Within r2SCAN meta-GGA, a freestanding (101) thin film (t = 1.12 nm) of Mo2N (I4_1/amd, No. 141) (18-layer slab, Mo-terminated on both sides, surface layer 0.94 Å above the next Mo/N layer before relaxation) is found to have a relaxed interlayer spacing (layers 1 and 2 from the top) of 0.736 Å, a relaxed interlayer spacing (layers 2 and 3 from the top, negative as they have swapped) of -0.144 Å and a relaxed interlayer spacing (layers 3 and 4 from the top) of 1.031 Å. Within r2SCAN meta-GGA, a free-standing 4.94 nm thick (110) film of W (Im-3m) (22 atomic layers) is found to have a relaxed interlayer spacing (layers 1 and 2 from the top) of 2.161 Å, a relaxed interlayer spacing (layers 2 and 3 from the top) of 2.253 Å and a relaxed interlayer spacing (layers 3 and 4 from the top) of 2.243 Å.